DFT results

Q: What does HSE06 on r2SCAN geometries give for an O atom (bonded to 3 In and 1 Ga; 3.26 Å from the defect) at interstitial H (charge +1; as a hydroxyl; nearest metals Zn at 2.3 Å, In at 2.7 Å, In at 2.7 Å, In at 2.8 Å and Zn at 3.0 Å) in InGaZnO4 (amorphous, quench rate = 3 K/ps) (remark: such values missed their lab check; a learned potential made the glass)?
A: The ¹⁷O quadrupole coupling constant (C_Q) is -3.00 MHz.